DFT results

With r2SCAN, we obtain for the (123) surface of LaNi5Ge2 (space group Immm) (no spin) a work function φ of 3.78 eV. With r2SCAN, we obtain for the (301) surface of Zr2Ir (space group I4/mcm) a work function φ of 3.64 eV. Calculations on the (101) surface of LaPd2Al2 (space group P4/nmm) with r2SCAN yield a work function φ of 3.11 eV. Calculations on the (116) surface of YRhGa3Ge (space group I4/mmm) with r2SCAN yield a work function φ of 4.15 eV. Calculations on the YGe3 (150) surface (space group Cmcm) with PBEsol yield a work function φ of 3.84 eV. Calculations on the ScSi (211) surface (space group Pnma) with r2SCAN yield a work function φ of 3.78 eV. Calculations on the L12 Fe3Ge (110) surface with r2SCAN yield a work function φ of 4.03 eV. Calculations on the HfTaC (201) surface (space group Pnma) with r2SCAN yield a work function φ of 4.03 eV. Calculations on the 1T-SiTe2 (0001) surface with r2SCAN+rVV10 yield a work function φ of 5.06 eV. Calculations on the Fe3Pd4 (112) surface (space group C2/m) with r2SCAN yield a work function φ of 4.71 eV. Calculations on the ErIrGe2 (001) surface (space group Immm) with r2SCAN yield a work function φ of 2.89 eV. With r2SCAN+rVV10, we obtain for the Y2CuGe3 (20-21) surface (space group P6/mmm) a work function φ of 4.02 eV. Calculations on the Y5AsS4 (010) surface (space group Immm) with r2SCAN yield a work function φ of 2.35 eV. Calculations on the Na2ZnIn3 (12-32) surface (space group R-3m) with r2SCAN yield a work function φ of 3.56 eV. Calculations on the Li2AuGa (210) surface (space group F-43m) with r2SCAN yield a work function φ of 3.49 eV. With r2SCAN, we obtain for the YZrSn (001) surface (space group P4/nmm) a work function φ of 2.98 eV.